Computed values

Calculations on CrTe2 in No. 205 (moments aligned ferromagnetically) with revPBE (remark: doubtful: it includes the strain energy of another functional's geometry) yield a formation energy of -0.08 eV per atom.